First-principles data

PBEsol predicts that a two-dimensional (2D) nanosheet of YPSe4 has an IP of 5.94 eV.
HSE06 predicts that a two-dimensional (2D) nanosheet of GeTe (P3m1, #156) (3-layer slab) (remark: doubtful) has an IP of 5.04 eV.
vdW-DF-C09 gives the (010) surface of KAuCdS2 (P2/c) (21.4 Å film) an IP of 4.84 eV.
HISS+SOC predicts that a (100)-oriented surface of SnCs2Cl3Br (I4mm, #107) (slab thickness = 13.7 Å) has an IP of 5.14 eV.
r2SCAN predicts that a (100)-oriented surface of Ag2BaSiS2Te2 (C2, #5) (slab thickness = 7.1 Å) has an IP of 5.58 eV.
OFR2 predicts that the (001) surface of MgV2O6 (C2/c) (8.1 Å film) has an IP of 8.04 eV.
r2SCAN gives the (100) surface of RbICl (P-1) (4.6 Å film) an IP of 5.73 eV.
PBEsol predicts that a (11-20)-oriented surface of AlInPSb (R3m, #160) (slab thickness = 10.5 Å) has an IP of 4.75 eV.
HSE06 gives a (100)-oriented surface of Hg4CdS2Se3 (Imm2, #44) (slab thickness = 4.3 Å) an IP of 6.00 eV.
HSEsol gives a (111)-oriented surface of ThCs2Cl6 (Fm-3m, #225) (slab thickness = 12.3 Å) an IP of 8.05 eV.
rVV10 predicts that a (001)-oriented surface of SnNa4Se4 (P-421c, #114) (slab thickness = 14.5 Å) has an IP of 5.69 eV.
HSE06+D3(BJ) predicts that a two-dimensional (2D) nanosheet of AsSeCl (P3m1, #156) (2-layer slab) (remark: doubtful) has an IP of 4.84 eV.